Simulation summary

Calculations on Li substituting for Ge (site 4 of 4) in SnGe2Te3 in Cm (1 in 12) with GGA-PBEsol yield an energy of substitution of -1.42 eV. Calculations on the (11-20) surface of BaPdO3 in P63mc (5.7 Å film) with SevenNet-0 (machine-learned potential) yield a surface formation energy of 0.61 J m-2.